Simulation summary

Q: What does PBEsol's harmonic phonons, and in part a learned potential's expansion of a structure that it relaxed and DFT didn't give for KNa2Sb in Fm-3m?
A: The bandgap shift ΔEg due to zero-point motion is -78 meV, the total band-gap renormalisation at 300 K including zero-point motion is -244 meV and the slope of Eg(T) at T ≈ 300 K is -0.688 meV/K.